Computed values

tetragonal B2NP (I-42d); GFN1-xTB (tight binding); effective mass of electrons 0.69 mₑ
tetragonal Ti5Pd3 (P4/mmm); PET-OMat-S (machine-learned potential); B0 137 GPa
cubic CuAt (F-43m); SOGGA (remark: without LO-TO splitting); ω_max(Γ) 133 cm-1
trigonal AuSbAs (P3m1); DFT-r2SCAN; lowest zone-center optical phonon frequency (negative if imaginary) 80.35 cm-1